amorphous In-Ga-Zn oxide (In:Ga:Zn = 4:2:3), H atom (neighbours In at 1.73 Å (which has 3 O), In at 2.26 Å (5 O); nearest O at 2.44 and 3.11 Å) at an O vacancy holding two H (charge 0; as two H on metals; the missing O was bonded to 4 In; nearest metals In at 2.1 Å, In at 2.2 Å, In at 2.6 Å, In at 2.6 Å and In at 3.3 Å) / r2SCAN (remark: such values missed their lab check, which had only other elements; a learned potential made the glass) / ²H quadrupole coupling constant C_Q 0.064 MHz / asymmetry ηQ of the quadrupole coupling tensor 0.15
amorphous In-Ga-O with In:Ga = 1:1, H atom (neighbours Ga at 1.69 Å (which has 4 O), In at 2.03 Å (5 O); nearest O at 2.48 and 2.48 Å) at interstitial H (charge -1; as H on metal; nearest metals Ga at 1.7 Å, In at 2.0 Å, In at 2.7 Å, Ga at 3.0 Å and In at 3.6 Å) / r2SCAN (remark: such values missed their lab check, which had only other elements; a learned potential made the glass; usually not the lowest form at this charge) / ²H quadrupole coupling constant C_Q 0.071 MHz / asymmetry ηQ of the quadrupole coupling tensor 0.17
amorphous Ga-Zn-O with Ga:Zn = 2:1, H atom (of a hydroxyl; nearest O at 0.974 and 2.04 Å; its O has Ga at 1.98 Å (which has 4 O), Zn at 2.04 Å (4 O), Zn at 2.05 Å (4 O)) at an O vacancy holding two H (charge +2; as one H on metal and a hydroxyl; the missing O was bonded to 3 Ga; nearest metals Ga at 1.6 Å, Ga at 2.0 Å, Ga at 2.3 Å, Zn at 3.1 Å and Ga at 3.2 Å) / r2SCAN (remark: such values missed their lab check, which had only other elements; a learned potential made the glass) / ²H quadrupole coupling constant C_Q 0.270 MHz / asymmetry ηQ of the quadrupole coupling tensor 0.03
amorphous In-Zn-O with In:Zn = 1:1, H atom (neighbours Zn at 1.75 Å (which has 3 O), Zn at 1.82 Å (4 O), Zn at 2.17 Å (4 O); nearest O at 2.74 and 2.79 Å) at an O vacancy holding one H (charge +1; as H on metal; the missing O was bonded to 1 In and 3 Zn; nearest metals Zn at 1.9 Å, Zn at 2.0 Å, Zn at 2.2 Å, In at 2.4 Å and Zn at 3.0 Å) / r2SCAN (remark: such values missed their lab check, which had only other elements; a learned potential made the glass; the sign means little, as η is near 1) / ²H quadrupole coupling constant C_Q 0.025 MHz / asymmetry ηQ of the quadrupole coupling tensor 0.87
amorphous InGaZnO4 of low density (5.24 g/cm³), H atom (of a hydroxyl; nearest O at 0.982 and 1.92 Å; its O has Ga at 1.84 Å (which has 4 O), Zn at 2.00 Å (4 O)) at interstitial H (charge +1; as a hydroxyl; nearest metals Ga at 2.3 Å, Zn at 2.6 Å, Zn at 2.8 Å, Ga at 3.3 Å and In at 3.5 Å) / LAK on r²SCAN geometries (remark: such values missed their lab check, which had only other elements; a learned potential made the glass) / ²H quadrupole coupling constant C_Q 0.242 MHz / asymmetry ηQ of the quadrupole coupling tensor 0.11
amorphous Ga-Zn oxide (Ga:Zn = 1:2), H atom (neighbours Ga at 1.62 Å (which has 4 O), Zn at 1.69 Å (2 O); nearest O at 2.42 and 2.52 Å) at an O vacancy holding two H (charge 0; as two H on metals; the missing O was bonded to 1 Ga and 3 Zn; nearest metals Zn at 1.6 Å, Ga at 1.9 Å, Zn at 1.9 Å, Zn at 3.0 Å and Zn at 3.2 Å) / HSE06 on r²SCAN geometries (remark: such values missed their lab check, which had only other elements; a learned potential made the glass) / ²H quadrupole coupling constant C_Q 0.103 MHz / asymmetry ηQ of the quadrupole coupling tensor 0.10
amorphous In-Ga-Zn oxide (In:Ga:Zn = 1:1:2), H atom (of a hydroxyl; nearest O at 0.991 and 1.62 Å; its O has Zn at 1.93 Å (which has 4 O), Ga at 1.99 Å (5 O)) at interstitial H (charge -1; as a hydroxyl; nearest metals Zn at 2.3 Å, Zn at 2.3 Å, Ga at 2.5 Å, Ga at 2.8 Å and In at 3.0 Å) / r2SCAN (remark: such values missed their lab check, which had only other elements; a learned potential made the glass; metals trap two of the electrons, and in HSE06 such forms are almost never as stable as charge +1) / ²H quadrupole coupling constant C_Q 0.207 MHz / asymmetry ηQ of the quadrupole coupling tensor 0.05
amorphous Ga-Zn-O with Ga:Zn = 1:5, H atom (neighbours Ga at 1.59 Å (which has 3 O), Zn at 1.77 Å (3 O); nearest O at 2.73 and 2.84 Å) at an O vacancy holding two H (charge 0; as two H on metals; the missing O was bonded to 2 Ga and 1 Zn; nearest metals Ga at 1.7 Å, Zn at 1.9 Å, Ga at 2.9 Å, Zn at 3.4 Å and Zn at 3.6 Å) / LAK on r²SCAN geometries (remark: such values missed their lab check, which had only other elements; a learned potential made the glass; includes a lasting rearrangement of the glass) / ²H quadrupole coupling constant C_Q 0.094 MHz / asymmetry ηQ of the quadrupole coupling tensor 0.14